compound	space group	method	net spin moment [μ_B/atom]
orthorhombic Cd3MnSe4	Pmn21	DFT-r2SCAN	0.00
cubic NbOsSb	F-43m	DFT-r2SCAN	0.00
beta-MgSO4	-	DFT-r2SCAN	0.00
RhSCl	P21/m	r2SCAN+rVV10	0.00
rhombohedral Hf2Nb2O9	R-3m	DFT-PBE	0.00
trigonal KTlMnO4	P-3m1	DFT-r2SCAN	0.14
tetragonal MgInAlS4	I-4	DFT-PBE	0.00
orthorhombic ZnMnO2	Pna21	DFT-r2SCAN	0.00
CaFeN	P42/mmc	DFT-r2SCAN	0.00
Ta2V3Cu	P63/mmc	DFT-r2SCAN	0.00
orthorhombic Rb2GeO3	Cmc21	r2SCAN+U	0.00
orthorhombic HfWCo	Imma	DFT-r2SCAN	0.00